{"formula": "hydrogenated amorphous silicon carbonitride (SiCN:H) with 21% H (modelled as Si46N32C26H28)", "case": "reaction Si-H + H2O → Si-OH + H2 of one molecule with one Si-H bond, mean over 3 typical bonds", "xc": "rev-vdW-DF2 on r2SCAN+rVV10 geometries", "remark": "the same calculation in r2SCAN+rVV10 missed its lab check on reaction energies; the glass is a bond-switching model; this glass's gap and easiest reactions may be those of defects; many such bonds gave no path", "E_products − E_reactants (free molecule and empty glass as reactants, byproduct removed to the gas phase) [eV]": -0.78}
{"formula": "reaction Ta(NH3)* → Ta* + NH3* on N-terminated ε-TaN(10-11)", "xc": "harmonic transition-state theory on RPBE//rev-vdW-DF2", "200 °C forward rate constant, log10(k/s⁻¹)": -1.1, "300 °C forward rate constant, log10(k/s⁻¹)": 1.1, "400 °C forward rate constant, log10(k/s⁻¹)": 2.7, "log10(k_rev/s⁻¹) at 300 °C, per site at unit coverages": 2.7}
{"formula": "nitrogen-on-oxygen substitutional defect in InGaZnO₄ (amorphous, low density, 4.75 g/cm³)", "case": "n-type limit (EF at the CBM), chemical potentials set by ½N₂ and ½O₂, original first shell of the O site: Ga at 1.80 Å, Zn at 1.91 and 2.10 Å", "xc": "HISS", "remark": "a learned potential made the glass; not checked against measurements, and a related check on crystals missed; one site in one model", "formation energy of the defect in the +1 charge state [eV]": 6.45, "formation energy of the defect in the -1 charge state [eV]": 3.84}
{"formula": "ceria (CeO2)", "sg": "Fm-3m", "case": "interstitial Cl", "xc": "r²SCAN", "nearest-neighbour Cl–O distance, charge state +5 [Å]": 1.67, "nearest-neighbour Cl–O distance, charge state +3 [Å]": 1.62}
{"formula": "α-Al2O3", "sg": "R-3c", "case": "interstitial Cu, charge +1, atom: O with 4 Al at 1.88 to 2.05 Å and 1 Cu at 2.06 Å, 2.1 Å from the defect", "xc": "PBEsol ΔSCF on r2SCAN geometries", "remark": "such values missed their lab check", "O 1s BE shift vs. pristine crystal [eV]": 0.41}
{"formula": "substitutional fluorine impurity (F_O) in an amorphous oxide of In and Zn in the atomic ratio 1:3", "case": "charge -1, as a fluoride ion, with two electrons trapped near it, with F bonded to In at 2.10 Å, Zn at 2.30 Å, Zn at 2.33 Å, Zn at 2.34 Å", "xc": "r²SCAN", "remark": "a learned potential made the glass; in a larger cell the conduction band may take its electrons", "highest harmonic vibrational frequency of the defect atoms (host fixed) [cm⁻¹]": 390, "atoms-in-molecules (AIM) charge on that fluorine atom [e]": -0.80}
{"formula": "amorphous SiO₂ with 4.1×10¹⁴ OH/cm²", "case": "Mo(CO)6 adsorbed on a full inhibitor layer of butylphosphonic acid (bound by BuPO3H2 + OH* → PC4H10O3* + H2O; 3.4 per nm²), less one molecule per cell,, 1.45 nm² supercell, gas pressure 10 Pa", "xc": "transition-state theory on HSE06-D3(BJ)//r2SCAN+rVV10", "remark": "not checked against measurements; one patch of a glass that a learned potential made; the slab has a lower form; with estimated vibrations", "log₁₀ of the equilibrium fractional surface coverage of the undissociated molecule at 250 °C, reactions excluded": -4.6}
{"formula": "Y3Os", "sg": "Pnma", "case": "r2SCAN structure, axes c < a < b", "xc": "LAK", "ballistic conductance per unit area across the (111) plane [×10¹⁵ S/m²]": 0.230}